Computed values

## copper [No. 225], decohesion at a (111) layer of aluminum atoms substituting for copper, aluminum sheet concentration 9.04/nm², equivalent to 1 in every 2 primitive planar cells, neutral supercell, split at an interlayer distance of 2.06 Å
RPBE on rescaled r²SCAN geometries results
remark: not checked against measurements
change in rigid work of separation per Al atom relative to the pure crystal: -0.14 eV
σ$_{max}$ of the rigid traction–separation curve (estimated at the r²SCAN peak position): 16.5 GPa
peak traction change Δσ$_{max}$/σ$_{max}$,0 relative to the pure crystal (estimated at the r²SCAN peak opening): -4.6 %

## titanium(III) nitride [No. 225], decohesion at a (100) layer of aluminum atoms substituting for titanium, Al coverage 2.79 nm⁻², i.e. 1 per 4 surface primitive cells, neutral supercell, 2.12 Å interplanar spacing at the cut, both fracture faces terminated by Ti and N
PBEsol on rescaled r²SCAN geometries results
remark: not checked against measurements
change in rigid work of separation per Al atom relative to the pure crystal: -0.10 eV
σ$_{max}$ of the rigid traction–separation curve (estimated at the r²SCAN peak position): 33.1 GPa
peak traction change Δσ$_{max}$/σ$_{max}$,0 relative to the pure crystal (estimated at the r²SCAN peak opening): -1.3 %